DFT results

| Formula | Symmetry | Functional | Remark | Highest optical phonon frequency at Γ [cm^-1] |
|---|---|---|---|---|
| ZnRh$_4$Sc$_2$Ge | #166 | PET-OMat-S (machine-learned potential) | without LO-TO splitting | 256 |